Computed values

## hydroxylated α-cristobalite SiO2(101) (single silanols, 4.9 OH/nm²), gain peak (mostly the O-H stretch of OH bonded to Hf; the 2nd highest in wavenumber of 3 such) in the infrared difference spectrum (after less before, reacting groups only, field normal to the surface, 20 cm-1 line width) of the step O-Hf(C5H5)(OH)2* + H2O → O-Hf(OH)3* + CpH (earlier: HfCp(NMe2)3 binds at O-H and loses NMe2 as HNMe2, then H2O replaces the grafted group's NMe2 with OH, releasing HNMe2 (twice)), 1.6 nm² surface cell
r²SCAN+rVV10 results
remark: such values missed their lab check in r2SCAN+rVV10; the product may have lower forms
harmonic wavenumber: 3868 cm⁻¹